DFT results

optB88-vdW//rev-vdW-DF2 run on reaction Sc(acac)3(g) + SiH3N(CH3)2(g) → ScSi(s) + 9/4 CH3C(O)CHCCH2(g) + CH3NCH2(g) + 15/4 CO(g) + 23/4 H2(g), acac: acetylacetonate (remark: this method missed its lab check, putting depositions too far uphill) finished: electronic energy change of the reaction, ΔE = 16.17 eV, reaction free energy at 200 °C with each gas at 1 bar = 7.11 eV, reaction free energy at 300 °C with each gas at 1 bar = 5.53 eV, reaction free energy at 400 °C with each gas at 1 bar = 3.95 eV
r²SCAN+rVV10//rev-vdW-DF2 run on reaction 9 Cu(P(CH3)3)(acac)(g) + 13 Al(CH3)3(g) → Cu9Al4(s) + 9 Al(acac)(CH3)2(g) + 9 P(CH3)3(g) + 21 CH3(g), acac: acetylacetonate (remark: this method missed its lab check, putting depositions too far uphill) finished: electronic energy change of the reaction, ΔE = 8.67 eV, reaction free energy at 200 °C with each gas at 1 bar = -2.69 eV, reaction free energy at 300 °C with each gas at 1 bar = -4.65 eV, reaction free energy at 400 °C with each gas at 1 bar = -6.59 eV
optB88-vdW//rev-vdW-DF2 run on reaction Ru(EtCp)(dmpd)(g) + 25 H2O(g) → Ru(s) + 11 CO2(g) + 3 CO(g) + 35 H2(g), dmpd: 2,4-dimethylpentadienyl (remark: this method missed its lab check, putting depositions too far uphill) finished: electronic energy change of the reaction, ΔE = 14.40 eV, reaction free energy at 200 °C with each gas at 1 bar = -4.37 eV, reaction free energy at 300 °C with each gas at 1 bar = -6.95 eV, reaction free energy at 400 °C with each gas at 1 bar = -9.63 eV
r²SCAN+rVV10//rev-vdW-DF2 run on reaction Ni(CH2CHCH2)2(g) + 2 SiH3N(CH3)2(g) → NiSi2(s) + CH3CHCH2(g) + 2 HN(CH3)2(g) + CH2CCH2(g) + 2 H2(g) (remark: this method missed its lab check, putting depositions too far uphill) finished: electronic energy change of the reaction, ΔE = -0.62 eV, reaction free energy at 200 °C with each gas at 1 bar = -2.48 eV, reaction free energy at 300 °C with each gas at 1 bar = -2.86 eV, reaction free energy at 400 °C with each gas at 1 bar = -3.25 eV
optB88-vdW//rev-vdW-DF2 run on reaction Co(acac)2(g) → Co(s) + 3 C2H4(g) + 4 CO(g) + H2(g), acac: acetylacetonate (remark: this method missed its lab check, putting depositions too far uphill) finished: electronic energy change of the reaction, ΔE = 6.52 eV, reaction free energy at 200 °C with each gas at 1 bar = 0.59 eV, reaction free energy at 300 °C with each gas at 1 bar = -0.49 eV, reaction free energy at 400 °C with each gas at 1 bar = -1.56 eV
rev-vdW-DF2 run on the reaction 5 Ti(C6H6)2(g) + 2 Si2Cl6(g) + 6 H2(g) → Ti5Si4(s) + 10 C6H6(g) + 12 HCl(g) (remark: this method missed its lab check, putting depositions too far uphill) finished: electronic energy change of the reaction, ΔE = 2.06 eV, reaction free energy at 200 °C with each gas at 1 bar = -4.02 eV, reaction free energy at 300 °C with each gas at 1 bar = -5.29 eV, reaction free energy at 400 °C with each gas at 1 bar = -6.54 eV
RPBE//rev-vdW-DF2 run on reaction TaI5(g) + (CH3)3CNH2(g) → TaN(s) + 1/4 CH3C(CH2)CH3(g) + CH2CCH2(g) + 5 HI(g) (remark: this method missed its lab check, putting depositions too far uphill) finished: electronic energy change of the reaction, ΔE = 4.43 eV, reaction free energy at 200 °C with each gas at 1 bar = 0.80 eV, reaction free energy at 300 °C with each gas at 1 bar = 0.22 eV, reaction free energy at 400 °C with each gas at 1 bar = -0.37 eV
rev-vdW-DF2 run on reaction Ti(N(CH3)2)3Cp(g) + 8 Al(CH3)2Cl(g) + 9/2 H2(g) → Al3Ti(s) + AlCp(g) + 4 Al(CH3)Cl2(g) + 3 HCN(g) + 15 CH4(g) (remark: this method missed its lab check, putting depositions too far uphill) finished: electronic energy change of the reaction, ΔE = -1.91 eV, reaction free energy at 200 °C with each gas at 1 bar = -6.73 eV, reaction free energy at 300 °C with each gas at 1 bar = -7.76 eV, reaction free energy at 400 °C with each gas at 1 bar = -8.75 eV